{"compound": "Mg3Sc4Hf", "space_group": "P4/mmm", "method": "DFT-r2SCAN", "volume per atom [Å³/atom]": 23.4}
{"compound": "Ti2Cu3Al", "space_group": "P63/mmc", "method": "DFT-r2SCAN", "volume per atom [Å³/atom]": 13.9}
{"compound": "Rb2FeH4", "space_group": "I4/mmm, no. 139", "method": "DFT-PBEsol", "volume per atom [Å³/atom]": 20.3}
{"compound": "BaSc2S3", "space_group": "P-3m1, no. 164", "method": "DFT-PBEsol", "volume per atom [Å³/atom]": 20.6}
{"compound": "MoNi2Si3", "space_group": "Pmc21", "method": "BLYP", "volume per atom [Å³/atom]": 13.8}
{"compound": "Pb6HfO8", "space_group": "Fm-3m", "method": "DFT-PBEsol", "volume per atom [Å³/atom]": 17.7}
{"compound": "Cd2HgZnTe4", "space_group": "P1", "method": "PET-OMat-S+D3(BJ) (machine-learned potential)", "volume per atom [Å³/atom]": 33.1}
{"compound": "Cs4Li4Se3S", "space_group": "Cm", "method": "DFT-HSE06", "volume per atom [Å³/atom]": 38.3}
{"compound": "Sc3CoRh2Pt6", "space_group": "C2/m, no. 12", "method": "SOGGA11", "volume per atom [Å³/atom]": 15.5}
{"compound": "PbCdSnSe3", "space_group": "C2, no. 5", "method": "PET-MAD-S 1.6 (machine-learned potential)", "volume per atom [Å³/atom]": 26.7}
{"compound": "VRu5", "space_group": "P1", "method": "DFT-PBEsol", "volume per atom [Å³/atom]": 13.3}
{"compound": "Cs2LiAlH6", "space_group": "Fm-3m, no. 225", "method": "SevenNet-0+D3(BJ) (machine-learned potential)", "volume per atom [Å³/atom]": 14.6}